When an O atom (bonded to 2 Ga; 2.78 Å from the defect) at an O vacancy holding two H (charge +2; as one H on metal and a hydroxyl; the missing O was bonded to 3 Ga; nearest metals Ga at 1.8 Å, Ga at 1.9 Å, Ga at 2.2 Å, Ga at 3.4 Å and Ga at 3.7 Å) in amorphous gallium-zinc oxide (5:1 Ga:Zn) is calculated with LAK on r2SCAN geometries (remark: such values missed their lab check; a learned potential made the glass), the ¹⁷O NMR quadrupolar coupling parameter C_Q is -5.08 MHz.
We ran RPBE//r2SCAN+rVV10 on the reaction O-H* + Al(OiPr)3 → O-Al(OiPr)2* + iPrOH (first ligand exchange) on hydroxylated α-Al₂O₃(0001) surface (15.3 bridging OH nm⁻²) (cell cross-section 1.37 nm² parallel to the surface) (remark: not checked against measurements; other bonds change too) and found that its energy of the separated products relative to the separated reactants is -0.48 eV.
We ran harmonic transition-state theory on r2SCAN+rVV10//rev-vdW-DF2 on the decomposition of surface-bound CH₃CHC(O)CHC to surface-bound CH₂CHC(O)CHC and hydrogen adatom on Ru(0001) (remark: the same calculation in rev-vdW-DF2 missed its lab check on barriers) and found that its lg(k_fwd/s⁻¹) at 200 °C is 9.8, its lg(k_fwd/s⁻¹) at 300 °C is 10.3, its lg(k_fwd/s⁻¹) at 400 °C is 10.7 and its log10 of the reverse reaction rate per site in s⁻¹ at unit coverages and 300 °C is 4.7.
We ran PBEsol on r2SCAN+rVV10 geometries on an interstitial proton bonded to oxygen at a (10-10)-oriented 180° domain wall of wurtzite ZnO (inversion boundary IDB* with zigzag structure, defect with q = +1, periodic wall area 101 Å² per defect) (remark: not checked against measurements; the defect partly reverses its neighbours; uncorrected for its images' field, which can attract the wall) and found that its binding energy of the defect to the domain wall, positive for attraction is 0.351 eV and its abs(E_domain 1 − E_domain 2) of the defect is 0.000 eV.
When the substitutional-interstitial Co-O pair (Co on the Al site) in Al [#225] (108-site supercell, pair separation 4.41 Å, 1 common host neighbor, O coordinated by 4 Al) is calculated with r²SCAN (remark: not checked against measurements; too high if the lone guest has a lower state with a moment; may not be converged with the k-mesh), the binding energy Eb (positive values indicate an attractive interaction) is 0.011 eV.
We ran HSE06 on r2SCAN geometries on a Zn atom (bonded to 4 O; 3.44 Å from the defect) at an O vacancy (charge +2; the missing O was bonded to 1 In and 2 Ga; nearest metals In at 2.2 Å, Ga at 2.2 Å, Ga at 2.3 Å, In at 3.4 Å and Zn at 3.4 Å) in amorphous In-Ga-Zn-O (In:Ga:Zn = 2:3:1) (remark: such values missed their lab check; a learned potential made the glass) and found that its ⁶⁷Zn NMR quadrupolar coupling parameter C_Q is 14.2 MHz.
When gas-phase AlH₂(OH) fragmenting into AlH(OH) and atomic hydrogen is calculated with r2SCAN-D4//ωB97X-D3(BJ) (remark: not checked against measurements), the bond dissociation energy at 0 K is 3.40 eV.
We ran one-shot HSE06 on r2SCAN+rVV10 orbitals and geometries on a free-standing (001) film of 4 cation layers cut from non-polar orthorhombic (Pbcn) ZrO2 (indexed on a 5.0 × 5.6 × 5.2 Å cell, bare) (remark: not checked against measurements; the Pbcn crystal isn't quite a minimum; the film left that phase as it relaxed, and what it became depends on the search; the k-mesh can miss a band edge) and found that its ionisation energy (mean of both faces) is 7.98 eV, its electron affinity referenced to the mean vacuum level of the two surfaces is 2.29 eV and its theoretical electronic band gap (counting any surface states) is 5.7 eV.
We ran r²SCAN on diffusion of Fe along the fcc Cu Σ5 (310)[001] symmetric tilt GB (remark: this method missed its lab check) and found that its migration energy of the Fe–vacancy pair on Cu sites along [001] is 0.79 eV, its migration energy of the Fe–vacancy pair on Cu sites along [1-30] is 1.01 eV, its Em(Fe_i) along [001], interstitial or interstitialcy is 0.72 eV and its Em(Fe_i) along [1-30], interstitial or interstitialcy is 0.96 eV.
When the transition state of the gas-phase protolysis Al(C2H5)3 + CH3OH → Al(C2H5)2(CH3O) + C2H6 (singlet path) is calculated with ωB97X-D3(BJ), the bond-breaking Al···C distance is 2.13 Å, the MBO of the breaking Al–C bond is 0.68, the bond-breaking H···O distance is 1.17 Å, the MBO of the breaking H–O bond is 0.51, the forming Al–O bond length is 1.89 Å and the MBO(Al···O) for the bond being formed is 0.58.
We ran HSE06 + Boltzmann transport with a constant mean free path on Ag2 Sr1 [#74] (r2SCAN-relaxed structure, a < b < c) (remark: the same calculation in r2SCAN missed its lab check) and found that its ordinary RH (B ∥ a, B → 0, 295 K) is -5.34 ×10⁻¹⁰ m³/C, its 295 K ordinary Hall coeff. (low field, B along b, − for electrons, + for holes) is -3.00 ×10⁻¹⁰ m³/C, its ordinary weak-field Hall coefficient at 295 K with the field along the c axis (negative for electron-like carriers) is -2.25 ×10⁻¹⁰ m³/C and its directional mean of the ordinary Hall coefficient for ωcτ ≪ 1 at 295 K (RH < 0 for electrons) is -3.53 ×10⁻¹⁰ m³/C.
We ran GGA-PBEsol on a random distribution of interstitial oxygen in Si2 W1 [#139] (N_defects/N_sites = 12.2/100) and found that its minimum O–O nearest-neighbor distance is 2.24 Å, its smallest separation between any oxygen atom and its nearest tungsten neighbour is 2.02 Å, its smallest separation between any oxygen atom and its nearest silicon neighbour is 1.66 Å, its minimum W–W nearest-neighbor distance is 2.82 Å, its smallest separation between any tungsten atom and its nearest silicon neighbour is 2.37 Å and its minimum Si–Si nearest-neighbor distance is 2.34 Å.
When the gas-phase dissociative electron attachment e⁻ + Ga(NHMe)3 → Ga(NHMe)2 + NHMe⁻ is calculated with B2GP-PLYP-D3(BJ)//ωB97X-D3(BJ) (remark: not checked against measurements), the 0 K thermochemical limit for the reaction is 3.15 eV.
When the reaction Ca-O + H2O → Ca-OH + H-O of one molecule with one Ca-O bond in amorphous CaMgSi2O6 (at one 2.36 Å bond picked as typical, with the attacked Ca bonded to 6 O, and the leaving O to 1 Si, 1 Mg and 1 Ca at angles of 104° and 129° to the bond) is calculated with PBE0-D3(BJ) on r2SCAN+rVV10 geometries (remark: barely checked against measurements; a learned potential made the glass; other bonds change too; probably about 0.2 eV too low, to judge by coupled cluster on molecules; the search is unsure in glasses with a metal; the attacked bond doesn't fully break), the transition state energy ETS (referenced to the free gas and pristine glass) is 1.06 eV and the activation energy relative to the molecule's lowest-energy state next to the bond is 2.03 eV.
When an O atom (bonded to 2 In and 1 Ga; 3.12 Å from the defect) at interstitial H (charge +1; as a hydroxyl; nearest metals In at 2.8 Å, Ga at 2.9 Å, In at 2.9 Å, In at 3.1 Å and In at 3.1 Å) in amorphous In-Ga oxide (In:Ga = 3:1) is calculated with r²SCAN (remark: not checked against measurements; a learned potential made the glass; includes a lasting rearrangement of the glass; without the cell's charged background, about 0.2 eV higher per unit of positive charge; with the core hole its sign may differ), the initial-state oxygen 1s core-electron binding energy minus its mean value in the film without defects is 0.08 eV and the O 1s binding energy shift in the initial-state approximation, relative to the same atom without the defect is -0.13 eV.
When thermal atomic layer deposition of TiSi₂ on the Si-terminated (021) surface of C49-phase TiSi₂ (lattice parameters a < c < b) using TiI₄ followed by SiH₃Cl (doses: 10 Pa for 2 s then 100 Pa for 10 s, with 5 s purges) is calculated with a mean-field microkinetic model on RPBE//rev-vdW-DF2 (worse than guessing on published processes) (remark: this model missed its lab check; some by-products' volatility is assumed; no growth of TiSi2; that may be false, as this functional puts deposition too far uphill; not yet steady), the net growth per cycle of silicon at a deposition temperature of 200 °C is 0.00 atoms/nm² and the net growth per cycle of titanium at a deposition temperature of 200 °C is -0.013 atoms/nm².
When the reaction In* + F* + HBr(g) → InBr* + HF(g) at a top In atom (originally bonded to 6 F) on InF₃(01-12) slab (simulation cell with a 1.17 nm² cross-section parallel to the surface) is calculated with HSE06-D3(BJ)//r2SCAN+rVV10 (remark: not checked against measurements), the reaction energy of ligand uptake is -0.66 eV.
We ran ωB97M-V/SMD//B3LYP-D4 with no outer waters on [Sr(C₂H₃O₂)(H₂O)₈]⁺(aq) (capped square antiprismatic, singlet, ligand bound by 1 carboxyl O; ligand, in any protonation state: acetate) and found that its energy of the highest occupied molecular orbital is -10.148 eV, its LUMO energy level (E_LUMO, potentially a diffuse state) is 0.350 eV, its Gibbs energy of solvation in a continuum solvent is -331.1 kJ/mol and its dipole moment about the center of mass is 12.76 D.
When the gas-phase dissociative ionization e⁻ + Ti(NH2)2(NMe2)2 → Ti(NH2)2(NMe2)⁺ + NMe2 + 2 e⁻ is calculated with PBE0-D3(BJ)//ωB97X-D3(BJ) (remark: not checked against measurements), the 0 K thermochemical limit for the reaction is 9.14 eV.
When polar orthorhombic HfO₂ (space group 29) with a cation-site Sn fraction of 6.25% (cell and ions relaxed to zero stress, single Hf₃₀Sn₂O₆₄ SQS cell) is calculated with r2SCAN+rVV10, the average low-frequency dielectric constant at constant strain is 20.9, the static dielectric tensor component ε11 at fixed strain, with 1 along the long axis a is 18.4, the κ along b (static, fixed strain) is 22.4 and the static relative permittivity εr along the polar c-axis at constant strain is 21.7.
We ran r2SCAN-D4/SMD//B3LYP-D4 on the aqueous cleavage of the Y-O bond of Y(OH)2(H2O)-OSi(OH)3 (a cluster model of a silicate of Y) by acid hydrolysis with H3O⁺ (hydrolytic pathway, 1 M etchant, 3 added explicit waters) (remark: this method missed its lab check; includes the metal's uptake of water; the metal may hold too few waters; forms with a further bridge, which can be much lower, were left out) and found that its relative Gibbs energy of the pre-reactive complex (25 °C, separated reactants as zero) is -84.2 kJ/mol, its Gibbs energy of the activated complex for yttrium–oxygen bond rupture minus that of the isolated reactants at 25 °C is -53.0 kJ/mol and its relative free energy of the product complex (PC) at 25 °C, with the sum of the isolated reactants set to zero is -65.5 kJ/mol.
When a Si atom (in H6NSi3; bonded to 2 H and N, and to 2 Mo of the surface; one of 3 alike) of reacted trisilylamine (split into H7NSi3 (on Mo) and 2 × H (on Mo)) on Mo(110) (clean surface) (0.89 nm⁻² coverage) is calculated with PBEsol ΔSCF on r2SCAN+rVV10 geometries (remark: not checked against measurements; other products may be lower), the Si 2p3/2 XPS chemical shift vs. Si bonded to 3 H and N in the free SiH₃(NSi₂H₆) molecule, corrected by adding the work function of the surface without the adsorbate is -2.25 eV.
We ran HSE06 on r2SCAN geometries on an O atom (neighbours Ga at 1.86 Å (which has 4 O), In at 2.11 Å (5 O), In at 2.22 Å (5 O); 3.56 Å from the defect) at an O vacancy holding one H (charge -1; as H on metal; the missing O was bonded to 4 In; nearest metals In at 1.9 Å, In at 2.0 Å, In at 2.3 Å, In at 2.3 Å and Ga at 3.5 Å) in amorphous In-Ga-Zn oxide (In:Ga:Zn = 3:1:2) (remark: such values missed their lab check; a learned potential made the glass; metals trap two of the electrons, and in HSE06 such forms are almost never as stable as charge +1) and found that its ¹⁷O NMR quadrupolar coupling parameter C_Q is -3.21 MHz and its η (EFG) is 0.72.
When N1 Ta2 [#164] (single-crystalline, (0001) top surface, I ∥ [11-20], specularity parameter p = 0 at all surfaces) is calculated with r2SCAN + a Boltzmann size-effect model (remark: not checked against measurements; its bulk resistivity comes from a calculation that missed its lab check), the ρ_film (5 nm, 295 K) is 36.0 μΩ·cm, the ρ_film (10 nm, 295 K) is 29.1 μΩ·cm and the ρ_film (20 nm, 295 K) is 25.5 μΩ·cm.